Simulation summary

Formula & Space group & Method & Mean interband ε2 from 800 to 2500 nm \\
\hline
SnGa6AgCa2 & No. 115 & r2SCAN & 29 \\
MgLaGe2 & No. 62 & r2SCAN & 30 \\
FeV3Nb2 & No. 194 & r2SCAN & 47 \\
Os2CeSi2 & No. 139 & r2SCAN & 33 \\